amorphous HfO2 with 6.7 OH per nm², recoil ejection of Hf from the surface, kick along the outward normal to the Hf atom, which has 7 Hf-O bonds to the surface and lies 4.27 Å below the highest atom, 1.19 nm² cell at 0 K, one trajectory after a recoil of 27.55 eV, the departing fragment being the kicked atoms with any ligands that hung on them, less any that have broken away
functional: r2SCAN molecular dynamics
remark: a learned potential made the glass
magnetization inside the outgoing fragment's atomic spheres at 221.8 fs: 0.08 μ_B
magnetization inside the outgoing fragment's atomic spheres at 248.8 fs: 0.10 μ_B